At the r2SCAN+rVV10 + spin-orbit coupling level, O on B's site beside O on N's site in free-standing monolayer h-BN (remark: the same atoms are lower as another defect; such values missed their lab check) shows a charge-state transition level (1+/0) referenced to the VBM of -0.41 eV, a charge-state transition energy E(+1/0) on the absolute vacuum scale of -6.45 eV, a charge-state transition level (0/1−) referenced to the VBM of 4.10 eV and a charge-state transition energy E(0/-1) on the absolute vacuum scale of -1.94 eV.

At the r²SCAN level, the Li_i–La_Hf pair in monoclinic HfO2 [P2_1/c, monoclinic] (lowest-energy configuration for each charge state) (remark: one charge would lose its carrier to a band; not checked against measurements) shows a charge-state transition level (2+/1+) referenced to the VBM of -0.36 eV, a pressure dependence of the (+2/+1) level above EV, d(ET − EV)/dP of 33 meV/GPa and a d(EC − ET)/dp, +2/+1 level of -28 meV/GPa.

According to HSE, the C_i–C_i pair in 4H-SiC (lowest-energy configuration for each charge state) (remark: not checked against measurements) has a charge-state transition level (2+/1+) referenced to the VBM of 0.29 eV, a pressure dependence of the (+2/+1) level above EV, d(ET − EV)/dP of 5 meV/GPa and a d(EC − ET)/dp, +2/+1 level of -3 meV/GPa.

According to HISS, Cr on Zn's site in zinc-blende ZnS [F-43m] (net spin 3 μB at charge +1 and 4 μB at charge 0) (remark: this method missed its lab check) has a charge-state transition level (1+/0) referenced to the VBM of 0.80 eV and a charge-state transition level (1+/0) under the CBM of 3.12 eV. In experiments on ZnS (phase not stated), the defect level above the valence band is 1.74 eV (for Cr, donor (0/+), substitutional on cation site) and the defect level above the valence band is 1 eV (for Cr, donor (0/+), substitutional on cation site).

According to PBEsol on r2SCAN geometries, an extra Pt atom in amorphous InGaZnO4 (mean over cells' lowest sites) (remark: not checked against measurements; a learned potential made the glass) has a charge-state transition level (4+/2+) referenced to the VBM of 0.04 eV.

According to HISS, the Vac_O–Y_Zr pair in ordered Hf0.5Zr0.5O2 [Pc, monoclinic] (O site, 1 Hf + 2 Zr neighbours at a mean 2.11 Å, net moment 0 μB at charge -1 and 1 μB at charge -2, metastable form at charge -1) (remark: one charge is never the lowest (negative U); the pair isn't bound at some charges; this method missed its lab check) has a charge-state transition level (1−/2−) referenced to the VBM of 6.06 eV and a charge-state transition level (1−/2−) under the CBM of 0.44 eV.

At the r2SCAN+rVV10 with HSE06 band edges + a hydrogenic model with r2SCAN's band mass level, Cd on Sb's site in rhombohedral Sb2Te3 [R-3m] (remark: an unsure finite-size correction; spin-orbit coupling matters here, and is left out; this method missed its lab check) shows a charge-state transition level (0/1−) referenced to the VBM of 0.00 eV and a charge-state transition level (0/1−) under the CBM of 0.43 eV.

According to HSE, the Cd_Ga–Cd_Ga pair in GaN (lowest-energy configuration for each charge state) (remark: not checked against measurements) has a charge-state transition level (0/1−) referenced to the VBM of 0.46 eV, a pressure dependence of the (0/-1) level above EV, d(ET − EV)/dP of 1 meV/GPa and a d(EC − ET)/dp, 0/-1 level of 37 meV/GPa.

According to HSE, Na on Al's site in ScAl7N8 [Cm] (an ordered alloy, on the 2a site with 4 N neighbours at a mean 1.91 Å) (remark: the host's gap may be too narrow) has a charge-state transition level (0/1−) referenced to the VBM of 1.27 eV and a charge-state transition level (0/1−) under the CBM of 4.08 eV.

According to DD-r2SCAN, Sn_Al in corundum (Al2O3) (M_tot = 1 μ_B at q = 0, M_tot = 0 μ_B at q = -1) (remark: one charge is never the lowest (negative U)) has a charge-state transition level (0/1−) referenced to the VBM of 6.95 eV and a charge-state transition level (0/1−) under the CBM of 3.20 eV.